| compound | system | functional | remark | barrier to migrate 10 Å from its lowest site [eV] |
|---|---|---|---|---|
| interstitial Mo in amorphous HfSiO4 | q = 0, cell-to-cell mean | DD-PBE0 on r2SCAN geometries | not checked against measurements; a learned potential made the glass; charge or spin leaves the guest in some cells | 2.19 |
| interstitial Cu atom in phosphosilicate glass with P/Si ratio 1/8 | q = 0, cell-to-cell mean | PBEsol on r2SCAN geometries | not checked against measurements; the glass is a bond-switching model | 1.09 |
| one excess Ca atom in hydrogenated a-SiCN at 39 at.% H | q = 0, cell-to-cell mean | PBEsol on r2SCAN geometries | not checked against measurements; the glass is a bond-switching model; a lower path may be missing | 2.50 |
| interstitial Cs in amorphous Al2O3 | q = +1, cell-to-cell mean | DD-PBE0 on r2SCAN geometries | not checked against measurements; a learned potential made the glass; a lower path may be missing | 5.70 |
| an extra Ca atom in fluorosilicate glass (SiOF) with 7% F | charge +2, mean over cells | PBEsol on r2SCAN geometries | not checked against measurements; the glass is a bond-switching model | 0.89 |
| interstitial Mo atom in phosphosilicate glass with P/Si ratio 1/8 | q = 0, cell-to-cell mean | PBEsol on r2SCAN geometries | not checked against measurements; the glass is a bond-switching model; a lower path may be missing; an electronic state is unsure; a saddle is unconfirmed | 3.64 |
| interstitial Al in amorphous Na2Si2O5 | q = 0, cell-to-cell mean | DD-PBE0 on r2SCAN geometries | not checked against measurements; a learned potential made the glass; charge or spin leaves the guest in some cells; a saddle is unconfirmed; a lower path may be missing | 4.25 |
| interstitial Ag in amorphous Na2Si2O5 | q = +1, cell-to-cell mean | r2SCAN+rVV10 on r2SCAN geometries | not checked against measurements; a learned potential made the glass | 1.11 |
| interstitial Na in amorphous TiO2 | q = +1, cell-to-cell mean | PBEsol on r2SCAN geometries | not checked against measurements; a learned potential made the glass | 2.26 |
| added Mo atom in a-SiBCN (8% H) | q = +1, cell-to-cell mean | r2SCAN+rVV10 on r2SCAN geometries | not checked against measurements; the glass is a bond-switching model; an electronic state is unsure; the guest binds to a flaw of the glass in some cells; may be too low, as a lower state was found; a lower path may be missing | 4.01 |
| single Ir impurity atom in fluorosilicate glass (FSG) (SiOF) with 7% F | q = 0, cell-to-cell mean | HSE06 on r2SCAN geometries | not checked against measurements; the glass is a bond-switching model | 2.13 |
| single Li impurity in hydrogenated a-SiC with 42% H | q = +1, cell-to-cell mean | PBEsol on r2SCAN geometries | not checked against measurements; the glass is a bond-switching model | 0.56 |